Simulation summary

[r2SCAN on r2SCAN+rVV10 geometries] I41/amd TiO2 (anatase) as a freestanding (101) slab 6 cation layers thick, 2×1 cell, bare, doped with 1 Hf for Ti per 39 Å² cell, dopants in the outermost cation layer (remark: the same calculation in r2SCAN+rVV10 missed its lab check): segregation energy from the film's middle (negative if favorable) = -0.056 eV per Hf